1. SnSi11 (Cm), +1.5% equibiaxial strain in (001): rSCAN calculated band gap 0.38 eV
2. MgAl2SiO6 (P-3m1), +3% biaxial strain in (0001), no Poisson relaxation: PBE+D3(BJ) hole mass (harmonic mean over directions) 1.317 m_e, energy relative to the unstrained cell 23.64 meV/atom, mean in-plane stress, positive in tension 11.69 GPa